We ran B3LYP-D4/C-PCM with no outer waters on the uncharged aqueous species [Au(C₂HO₄)(H₂O)] (linear, singlet, ligand bound by 1 carboxyl O, protonated at carboxyl O; ligand, in any protonation state: oxalate) and found that its r(Au–O_carboxyl) is 2.031 Å and its Au–OH₂ distance is 2.081 Å.